Simulation summary

RbAgH<sub>2</sub>Cl<sub>4</sub> (I222, no. 23) was studied in r²SCAN (remark: doubtful: two programs disagree under PBEsol; without LO-TO splitting), where its highest Γ-point phonon frequency equals 838 1/cm.
NbCuNi<sub>6</sub> (Cmmm, no. 65) ((001) in-plane biaxial strain of -2%) was studied in PET-OMAD-S (machine-learned potential) (remark: without LO-TO splitting), where its highest Γ-point phonon frequency equals 298 1/cm.